Computed values

wurtzite AlN (space group P63mc), Ga on Al's site next to Ti on Al's site, charge 0, spin 1/2, about C1 symmetry, nucleus: Ti with 4 N at 1.96 to 2.05 Å, part of the defect and with the most spin by r2SCAN on HSE06 geometries (remark: not checked against measurements) -> ⁴⁷Ti QCC -30.9 MHz
rutile (titanium dioxide), iridium substituting for titanium, charge +3, spin 1, about D2h symmetry, nucleus: Ti with 6 O at 1.91 to 2.09 Å, 3.65 Å from the atom with the most spin, mean of 4 alike by DFT-HSE06 (remark: not checked against measurements; the ground state is unsure) -> ⁴⁷Ti QCC -23.4 MHz, nuclear quadrupole coupling asymmetry η 0.89
HfZrO4 (space group Pc), Sr on Hf's site next to Ti on Hf's site, polar orthorhombic phase, Hf and Zr in alternate (001) planes, charge -1, spin 1/2, about C1 symmetry, nucleus: Ti with 6 O at 1.77 to 2.22 Å, part of the defect, 3.87 Å from the atom with the most spin by DFT-HSE06 (remark: not checked against measurements; this charge is never the stable one) -> ⁴⁷Ti QCC -35.5 MHz, nuclear quadrupole coupling asymmetry η 0.79
HfSiO4 (space group I41/amd), Ti on Hf's site next to a vacancy of Si, charge -1, spin 1/2, about C2v symmetry, nucleus: Ti with 6 O at 1.75 to 2.37 Å, part of the defect, 3.43 Å from the atom with the most spin by DFT-HSE06 (remark: not checked against measurements) -> ⁴⁷Ti QCC -21.8 MHz, nuclear quadrupole coupling asymmetry η 0.41
HfO2 (space group Pca21), F on O's site next to Ti on Hf's site, charge 0, spin 1/2, on the O site with 3 Hf at a mean 2.10 Å, about C1 symmetry, nucleus: Ti with 6 O at 2.04 to 2.39 Å and 1 F at 2.15 Å, part of the defect and with the most spin by DD-PBE0 on HSE06 geometries (remark: not checked against measurements; the electron may be partly the host's own) -> ⁴⁷Ti QCC 51.4 MHz
4H-SiC (space group P63mc), Be on Si's site next to Ti on Si's site, 4H polytype, charge -1, spin 1/2, on the hexagonal site of Si and the quasi-cubic site of Si, about C1 symmetry, nucleus: Ti with 4 C at 1.95 to 2.06 Å, part of the defect, 4.42 Å from the atom with the most spin by DD-PBE0 on HSE06 geometries (remark: not checked against measurements) -> ⁴⁷Ti QCC 22.3 MHz
tetragonal strontium titanate (space group I4/mcm, #140), tungsten substituting for titanium, charge +1, spin 1/2, about C1 symmetry, nucleus: Ti with 6 O at 1.89 to 2.00 Å, 3.92 Å from the atom with the most spin by DFT-HSE06 (remark: not checked against measurements; some of the distortion may be the host's own) -> ⁴⁷Ti QCC 7.89 MHz, nuclear quadrupole coupling asymmetry η 0.79
magnesium oxide, sodium substituting for magnesium neighboring titanium substituting for magnesium, charge 0, spin 1/2, about Cs symmetry, nucleus: Ti with 6 O at 1.98 to 2.12 Å, part of the defect and with the most spin by DD-PBE0 on HSE06 geometries (remark: not checked against measurements) -> ⁴⁷Ti QCC 38.0 MHz
monoclinic zirconia (space group P21/c, #14), gallium substituting for zirconium neighboring titanium substituting for zirconium, charge 0, spin 1/2, about C1 symmetry, nucleus: Ti with 7 O at 1.85 to 2.48 Å, part of the defect, 1.96 Å from the atom with the most spin by DFT-HSE06 (remark: not checked against measurements; a lower, rearranged state exists) -> ⁴⁷Ti QCC 24.3 MHz, nuclear quadrupole coupling asymmetry η 0.59
β-Si3N4 (space group P63/m), P on Si's site next to Ti on Si's site, charge 0, spin 1/2, about C1 symmetry, nucleus: Ti with 4 N at 1.91 to 1.98 Å, part of the defect and with the most spin by PBEsol on HSE06 geometries (remark: not checked against measurements) -> ⁴⁷Ti QCC 33.8 MHz